Computed values

LC-ωPBE-D3(BJ)/SMD//B3LYP-D4 with no outer waters and a literature proton hydration energy predicts that the acid–base equilibrium [Co(C2H3N3)(H2O)5]²⁺ ⇌ H⁺ + [Co(C2H2N3)(H2O)5]⁺ in aqueous medium (ligand, in any protonation state: 1,2,4-triazole) (remark: the same calculation in ωB97M-V/SMD missed its lab check; the method's mean absolute error on like measurements is 4.1 log units) has a pKa at 25 °C of 9.4.
LAK on r²SCAN geometries predicts that zinc-blende SiC (3C, F-43m) with 3.12% Sb substitution on the Si sublattice (1.5×10²¹ dopants/cm³) (periodic array of neutral dopants, at the undoped r2SCAN lattice, no spin-orbit coupling) (remark: the same calculation in HSE06 missed its lab check) has a computed change in the band gap (undoped host with as many electrons in jellium) of -0.051 eV, an optical effective mass (undoped host with as many electrons in jellium) of 0.377 m_e and a unscreened plasma energy (undoped host with as many electrons in jellium) of 2.35 eV.
r²SCAN+rVV10 predicts that a substrate-free Hf0.5Zr0.5O2 film 5 cation layers thick, cut parallel to the (011) plane of the monoclinic P21/c crystal (Hf and Zr in alternate planes, bare) (remark: not checked against measurements) has a surface stress along the cell's 5.11 Å edge (positive if tensile) of -0.32 N/m, a surface stress perpendicular to the cell's 5.11 Å edge (positive if tensile) of 3.72 N/m and a magnitude of the shear surface stress along the cell's 5.11 Å edge of 0.02 N/m.
rev-vdW-DF2 with HSE06 band edges gives interstitial Ta in 1T-HfS2 (space group P-3m1) (with the pure elements as reservoirs) (remark: a lower state may be missing; not checked against measurements) a formation energy with Fermi level in mid gap of -0.61 eV and a most stable charge with Fermi level in mid gap of 3 e.
r²SCAN + SOC + Boltzmann transport with a constant relaxation time predicts that RbAu4In6 (space group #187) (r2SCAN structure) (remark: the same calculation in r2SCAN missed its lab check on Hall coefficients for a constant mean free path) has an ordinary weak-field Hall coefficient at 295 K (negative if electron-like) (field along a) of 1.90 ×10⁻¹⁰ m³/C, an ordinary weak-field Hall coefficient at 295 K (negative if electron-like) (field along c) of 6.21 ×10⁻¹⁰ m³/C and an ordinary weak-field Hall coefficient at 295 K (negative if electron-like) (averaged over directions) of 3.34 ×10⁻¹⁰ m³/C.
HSE06 hybrid DFT predicts that a substitutional bismuth impurity at the silicon site (Bi_{Si}) in sinoite (Si2ON2) (with the pure elements as reservoirs) (remark: not checked against measurements) has a formation energy with Fermi level at valence band top (charge -4) of 28.06 eV.
rev-vdW-DF2//r²SCAN+rVV10 predicts that an inhibitor layer of (dimethylamino)trimethylsilane (bound by SiMe3(NMe2) + H* → SiC3H9* + C2H7N) on OH/NH-covered β-Si3N4(0001), with 6.0 OH nm⁻² and 6.0 NH nm⁻² (1.50 nm² cell) (remark: r2SCAN+rVV10 missed its lab check on layers' densities and losses; the slab has a lower form) has a saturation coverage (until sites run out or further molecules gain over 0.5 eV less than the first) of 2.0 molecules per nm².
r²SCAN with HSE06 band edges gives an interstitial hydrogen atom (H_{i}) in α-Ga2O3 a highest stable charge of 1 e and a lowest stable charge of 0.00 e.
r²SCAN on r²SCAN+rVV10 geometries predicts that an O atom (in O4Ru; bonded to Ru, and to C of the surface) of reacted RuO4 (turned into CH3O4Ru (with CH3 from the slab, on Si)) on silylated SiO2 (α-cristobalite, (101) face) with 2.4 –OSi(CH₃)₃ and 2.4 residual OH per nm² (coverage 0.61 per nm²) (remark: one of several forms of this termination; other products may be lower) has a Bader charge of O (ground state) of -0.86 e.
HSE06 on r²SCAN geometries predicts that an In atom (with a share of the trapped electrons; neighbours O at 2.17, 2.23, 2.25 and 2.35 Å; nearest metal Ga at 2.70 Å; 1.94 Å from the defect) at an O vacancy (charge 0; the missing O was bonded to 1 In, 1 Ga and 1 Zn; nearest metals Ga at 1.5 Å, In at 1.9 Å, Zn at 3.0 Å, Zn at 3.4 Å and Zn at 3.7 Å) in amorphous InGaZnO4 of low density (5.24 g/cm³) (remark: such values missed their lab check, which had only other elements; a learned potential made the glass) has a quadrupole coupling C_Q of ¹¹⁵In of 297 MHz and a field-gradient asymmetry η of 0.26.
DFT (PBEsol) predicts that an anatase TiO2 supercell of 12 formula units with 2 Ti replaced by Al and 1 O vacancy (lowest arrangement found, stress-free, space group C2/m) (remark: not checked against measurements) has a computed band gap of 2.65 eV.
DFT-LDA predicts that α-PbO2-type TiO2 with 1 Al for Ti and 1 P for Ti in 8 formula units (lowest arrangement found, stress-free) (remark: the same calculation in r2SCAN+rVV10 missed its lab check; these methods wrongly put other TiO2 phases below rutile; the α-PbO2-type cell's phonons weren't tested) has an energy relative to the rutile phase of -73.1 meV per formula unit.
rev-vdW-DF2 predicts that Al(N(CH3)2)(C2H5)2/Al3Sc(111) (Al/Sc-terminated) (remark: this method missed its lab check on binding energies) has a harmonic free energy of adsorption at 10 Pa (200 °C) of -0.32 eV, a harmonic free energy of adsorption at 10 Pa (300 °C) of -0.01 eV and a harmonic free energy of adsorption at 10 Pa (400 °C) of 0.31 eV.
HSE06 on r²SCAN geometries predicts that an O atom (bonded to 4 In; 3.64 Å from the defect) at interstitial H (charge -1; as H on metal; nearest metals Zn at 1.7 Å, In at 2.3 Å, In at 2.4 Å, In at 2.5 Å and In at 3.0 Å) in amorphous phase of In-Ga-Zn-O with 4:1:1 cation stoichiometry (remark: such values missed their lab check; a learned potential made the glass; usually not the lowest form at this charge; includes a lasting rearrangement of the glass) has a quadrupole coupling C_Q of ¹⁷O of 3.30 MHz.
HSE06 on r²SCAN+rVV10 geometries predicts that layered hexagonal (held flat) GaN with B on 8.33% of the cation sites (clamped to the wurtzite phase's (0001) plane at 0% biaxial strain, one quasi-random Ga44B4N48 cell) (remark: not checked against measurements) has an energy relative to the wurtzite film of 476.2 meV per formula unit.
r²SCAN on HSE06 geometries predicts that the vacancy-fluorine pair (V_{Al}–F_{O}) in sapphire (Al2O3) (charge -1, spin 1/2, about C1 symmetry, nucleus: Al with 6 O at 1.83 to 1.99 Å, 1.93 Å from the atom with the most spin) has a quadrupole coupling eQVzz/h of ²⁷Al of 3.07 MHz and a net spin on the atom (in its Voronoi cell) of -0.005 electrons.